Calculated properties

According to r2SCAN+U+rVV10, Rb2CrSnCl6 (I4/mmm, #139) has a D_calc of 3.21 g cm⁻³ and a DOS at E_F of 0.047 per eV per atom.